Calculated properties

As measured, K2O (Fm-3m) has a formation enthalpy of -361.5 kJ/mol (298 K). According to rev-vdW-DF2, rhombohedral dipotassium oxide (K2O) [R-3m] has a formation enthalpy of -1.12 eV atom⁻¹.

According to r²SCAN, trigonal Ba3Ti3O8 [P-3m1] has a formation enthalpy of -3.19 eV atom⁻¹.

At the r²SCAN level, tetragonal Pb2NiF6 [I4/mmm] shows a formation enthalpy of -2.46 eV atom⁻¹.

According to r2SCAN+rVV10, rhombohedral Cs3Ag3Bi2 [R-3m] has a formation enthalpy of -0.33 eV atom⁻¹.